| Crystal | Space group | Theory | Lattice parameter a [angstrom] | Lattice parameter c [angstrom] | Mass density [g/cm³] | avg. NN distance rNN [angstrom] |
|---|---|---|---|---|---|---|
| tetragonal bismuth antimonate | P-4m2 | PBE | 3.690 | 5.861 | 8.215 | 2.182 |